We ran PET-OMat-S (machine-learned potential) on Al1 As3 P2 Sb4 (I-4m2) (remark: without LO-TO splitting) and found that its highest Γ-point phonon frequency is 324 cm-1.